We ran HSE on Sc2CrAuC (Cmmm, #65) (up-up-down spin configuration) and found that its calculated energy band gap is 0.00 eV.

We ran HSE03 on C11H7AuIN (P-1, #2) (at 8 GPa) and found that its calculated energy band gap is 2.44 eV.